Simulation summary

Calculations on an Si-site Sb substitution at the coincidence interface joining Pnma NiSi(010) to two-layer graphene (solute coverage of one atom per 1.13 nm², surface unit cells matched 4:21, relative rotation 12.6°, 2.4% and 1% strain on graphene) with r²SCAN+rVV10 (remark: not checked against measurements; an idealized interface, with no sites tried inside the graphene) yield a free-surface segregation energy from a substitutional site in bulk NiSi (negative if bound), solute on the NiSi fracture surface of -2.42 eV.